DFT results

Calculations on tetragonal YRh2GaSi (No. 129) with HSE06 yield a N(E) within ~0.2 eV of EF of 0.493 states/eV per atom, a GH of 47.53 GPa, a Hill Young's modulus EH of 129.5 GPa, a c11 of 201.6 GPa, a c12 of 138.1 GPa and a c13 of 134.1 GPa.
Calculations on trigonal W2IrCo2Si4 (No. 156) with SCAN yield a N(E) within ~0.2 eV of EF of 0.588 states/eV per atom.